According to harmonic transition-state theory on rev-vdW-DF2, the dissociation of adsorbed MoO₂(NH₃) into adsorbed MoO(NH₃) and O on Mo/N-terminated β-Mo₂N(001) (remark: this method missed its lab check on barriers) has a lg(k_fwd/s⁻¹) at 200 °C of -3.1, a lg(k_fwd/s⁻¹) at 300 °C of -0.4, a lg(k_fwd/s⁻¹) at 400 °C of 1.5 and a log10 of the reverse rate constant in s⁻¹ at 300 °C, per site at unit coverages of 10.2.

According to harmonic transition-state theory on r2SCAN+rVV10//rev-vdW-DF2, conversion of surface-bound cyclo[C(C(CH₂)₂)CH(O)CHC(CH₂)CHCH] to cyclo[C(C(CH₂)₂)CH(O)CHC(CH)CHCH] by O adatoms, with OH* as co-product, on Ru(0001) (remark: the same calculation in rev-vdW-DF2 missed its lab check on barriers) has a log10 of the forward rate constant in site⁻¹ s⁻¹ at 200 °C and unit coverages of -8.1, a log10 of the forward rate constant in site⁻¹ s⁻¹ at 300 °C and unit coverages of -4.4, a log10 of the forward rate constant in site⁻¹ s⁻¹ at 400 °C and unit coverages of -1.7 and a log10 of the reverse rate constant in s⁻¹ at 300 °C, per site at unit coverages of 4.7.

At the harmonic transition-state theory on RPBE//rev-vdW-DF2 level, the reaction Rh(cod)(Cp)* + O* → Rh(cod)* + cyclo[CH(O)CHCHCHCH]* on Rh(111) precovered with 5.1 O per nm² (1.57 nm² cell, cod: 1,5-cyclooctadiene) (remark: the path may rise further; only an estimate, as no saddle converged; may be too fast, as any rise to the separated fragments isn't counted) shows a log10 of the forward rate constant in site⁻¹ s⁻¹ at 200 °C and unit coverages of 1.0, a log10 of the forward rate constant in site⁻¹ s⁻¹ at 300 °C and unit coverages of 2.9 and a log10 of the forward rate constant in site⁻¹ s⁻¹ at 400 °C and unit coverages of 4.3.

According to harmonic transition-state theory on r2SCAN+rVV10//rev-vdW-DF2, the reaction Ni(CH3CH(CH3)NC(CH3)NC(CH3)CH3)(iPr-amd)* → Ni(iPr-amd)* + CH3CH(CH3)NC(CH3)NC(CH3)CH3* on Al/Ni-terminated NiAl(110) (iPr-amd: N,N'-diisopropylacetamidinate) (remark: the same calculation in rev-vdW-DF2 missed its lab check on barriers) has a lg(k_fwd/s⁻¹) at 200 °C of 3.5, a lg(k_fwd/s⁻¹) at 300 °C of 5.5, a lg(k_fwd/s⁻¹) at 400 °C of 6.8 and a log10 of the reverse rate constant in s⁻¹ at 300 °C, per site at unit coverages of 1.7.

At the harmonic transition-state theory on r2SCAN+rVV10//rev-vdW-DF2 level, the reaction Co(tmeda)Cl2* → Co(tmeda)Cl* + Cl* on Co/Si-terminated CoSi(100) (tmeda: tetramethylethylenediamine) (remark: the same calculation in rev-vdW-DF2 missed its lab check on barriers; the energy of spin polarization is rev-vdW-DF2's; the slab's lower magnetic state isn't used) shows a lg(k_fwd/s⁻¹) at 200 °C of 10.7, a lg(k_fwd/s⁻¹) at 300 °C of 11.2 and a lg(k_fwd/s⁻¹) at 400 °C of 11.4.

At the harmonic transition-state theory on optB88-vdW//rev-vdW-DF2 level, Al(CH₃)₃I(a) → Al(CH₃)₂I(a) + CH₃(a) on the molybdenum (110) surface (remark: the same calculation in rev-vdW-DF2 missed its lab check on barriers; an adsorbate has partly split; a pose with a barely broken bond is lower; a reactant or product has no intact minimum; further bonds break past the saddle) shows a lg(k_fwd/s⁻¹) at 200 °C of 8.0, a lg(k_fwd/s⁻¹) at 300 °C of 8.8 and a lg(k_fwd/s⁻¹) at 400 °C of 9.3.

According to harmonic transition-state theory on r2SCAN+rVV10//rev-vdW-DF2, the loss of one H atom from adsorbed CH₃CH(CH₃)OH to the Ir(111) surface, leaving CH₃C(CH₃)OH* and H*, at a fluorine precoverage of 11.6 atoms per nm² (cell cross-section 1.03 nm^2) (remark: the same calculation in rev-vdW-DF2 missed its lab check on clean surfaces' barriers; the barrier may be too low, as DFT didn't follow the whole path; may be too fast, as any rise to the separated fragments isn't counted) has a lg(k_fwd/s⁻¹) at 200 °C of 8.2, a lg(k_fwd/s⁻¹) at 300 °C of 9.1 and a lg(k_fwd/s⁻¹) at 400 °C of 9.7.

According to harmonic transition-state theory on r2SCAN+rVV10//rev-vdW-DF2, the reaction Al(CH3)3* + CuI* → Al(CH3)3I* + Cu* on Al-terminated θ-CuAl2(001) (remark: the same calculation in rev-vdW-DF2 missed its lab check on barriers; only an estimate, as no saddle converged; further bonds break past the saddle) has a log10 of the forward rate constant in site⁻¹ s⁻¹ at 200 °C and unit coverages of 2.5, a log10 of the forward rate constant in site⁻¹ s⁻¹ at 300 °C and unit coverages of 4.0 and a log10 of the forward rate constant in site⁻¹ s⁻¹ at 400 °C and unit coverages of 5.1.

At the harmonic transition-state theory on r2SCAN+rVV10//rev-vdW-DF2 level, the surface reaction NH₃(ads) + I(ads) → NH₂(ads) + HI(ads) on Si-terminated hexagonal MoSi₂(10-11) (remark: the same calculation in rev-vdW-DF2 missed its lab check on barriers; the surface itself rearranges) shows a log10 of the forward rate constant in site⁻¹ s⁻¹ at 200 °C and unit coverages of -3.1, a log10 of the forward rate constant in site⁻¹ s⁻¹ at 300 °C and unit coverages of -0.3 and a log10 of the forward rate constant in site⁻¹ s⁻¹ at 400 °C and unit coverages of 1.7.

At the harmonic transition-state theory on RPBE//rev-vdW-DF2 level, the reaction Si₃H₈* + Cl* → SiH₃SiH₂SiH₂* + HCl* on Ru/Si-terminated CsCl-type RuSi(110) (remark: an adsorbate has partly split) shows a log10 of the forward rate constant in site⁻¹ s⁻¹ at 200 °C and unit coverages of 0.6, a log10 of the forward rate constant in site⁻¹ s⁻¹ at 300 °C and unit coverages of 2.6, a log10 of the forward rate constant in site⁻¹ s⁻¹ at 400 °C and unit coverages of 4.1 and a log10 of the reverse rate constant in s⁻¹ at 300 °C, per site at unit coverages of 8.0.

According to harmonic transition-state theory on rev-vdW-DF2, the reaction Ti(NH3)CpCl3* → Ti(NH3)CpCl2* + Cl* on N/Ti-terminated TiN(100) (remark: this method missed its lab check on barriers) has a lg(k_fwd/s⁻¹) at 200 °C of 7.4, a lg(k_fwd/s⁻¹) at 300 °C of 8.4, a lg(k_fwd/s⁻¹) at 400 °C of 9.1 and a log10 of the reverse rate constant in s⁻¹ at 300 °C, per site at unit coverages of 8.4.

According to harmonic transition-state theory on RPBE//rev-vdW-DF2, the dissociation of adsorbed CH₂NH₂ into adsorbed CH₂ and NH₂ on Si-terminated C49 TiSi₂(021) (lattice parameters a < c < b) has a lg(k_fwd/s⁻¹) at 200 °C of -2.9, a lg(k_fwd/s⁻¹) at 300 °C of -0.1, a lg(k_fwd/s⁻¹) at 400 °C of 1.9 and a log10 of the reverse rate constant in s⁻¹ at 300 °C, per site at unit coverages of -7.7.